First-principles data

According to r2SCAN, an O atom (bonded to 1 In and 2 Ga; 3.90 Å from the defect) at interstitial H (charge -1; as H on metal; nearest metals Ga at 1.5 Å, In at 2.3 Å, Ga at 3.2 Å, In at 3.3 Å and Ga at 3.3 Å) in amorphous In-Ga oxide (In:Ga = 1:1) (remark: such values missed their lab check; a learned potential made the glass; usually not the lowest form at this charge) has a quadrupole coupling C_Q of ¹⁷O of 4.59 MHz and a field-gradient asymmetry η of 0.78.

At the r2SCAN on r2SCAN+rVV10 geometries level, the reaction Si-O + NH3 → Si-NH2 + H-O of one molecule with one Si-O bond in Zn$_{2}$SiO$_{4}$ in the amorphous state (single typical site, bond length 1.63 Å, target Si coordination: 4 O, leaving O coordination: 1 Si and 2 Zn, angles to the bond at O: 124°, 129°) (remark: barely checked against measurements; a learned potential made the glass; other bonds change too; probably about 0.2 eV too low, to judge by coupled cluster on molecules; the search is unsure in glasses with a metal; includes the molecule's move from another atom, where it may react more easily; the attacked bond doesn't fully break) shows an activation barrier (from the molecule's lowest state beside the bond) of 1.67 eV.